Calculated properties

- O vacancy with added 2 H near the interface of amorphous Al2O3 on β-Ga2O3(-201), 1.1 Å from interface 1 on the amorphous Al2O3 side: DFT-r2SCAN (remark: one site in one model; a lower structure may be missing; includes a wider rearrangement of the stack; not checked against measurements) binding energy (positive if bound) relative to 2 separate atoms of interstitial H 5.3 Å into the amorphous Al2O3 (Fermi level at mid-gap of β-Ga2O3) -2.53 eV
- α-cristobalite SiO2(101) with single silanols (one OH per surface Si) at 4.9 per nm², reaction O-MoOCl3* + H2O → O-MoOCl2(OH)* + HCl (co-reactant's ligand exchange; following O-H* + MoOCl4 → O-MoOCl3* + HCl; the grafted Mo is bonded to one O of the surface), periodic surface cell, 1.63 nm²: HSE06-D3(BJ)//r2SCAN+rVV10 (remark: not checked against measurements) precursor-state adsorption energy before reaction (negative = bound) -0.85 eV, net reaction energy including product desorption, from separated reactants to separated products 0.31 eV, reaction energy from separated reactants to separated products, best site found -0.04 eV, E(adsorbed products) − E(separated reactants), before desorption -0.22 eV, desorption energy E_des (gaseous product) 0.53 eV
- hydrogen-free silicon oxycarbide glass with 9 atomic percent carbon (simulated as Si42C10O64), reaction Si-C + HF → Si-F + H-C of one molecule with one Si-C bond, Si–C 1.89 Å, one bond taken as typical, target Si linked to 3 O and 1 C, outgoing C linked to 4 Si at 107°/114°/117° to the bond: r2SCAN+rVV10 (remark: the glass is a bond-switching model) zero-point shift in the energy of the molecular precursor state at the bond (free gas and empty glass as reference) 0.08 eV, ZPE correction to the TS energy (relative to the gas-phase molecule and the empty glass) -0.03 eV, reaction-energy zero-point correction ΔZPE (free gas and pristine glass as reference) 0.14 eV
- the reaction MoOI* → MoO* + I* on Mo(111): optB88-vdW//rev-vdW-DF2 (remark: the same calculation in rev-vdW-DF2 missed its lab check) Ea from the adsorbed reactant 0.53 eV